DFT results

AM05 run on rhombohedral scandium indium gallium nitride Sc₂InGaN₄ (R3m, rhombohedral) finished: calculated energy gap = 0.92 eV
HSE06 run on cubic intermetallic FeIr₇ (Fm-3m, cubic), at 5 GPa (remark: not the ground state) finished: calculated energy gap = 0.00 eV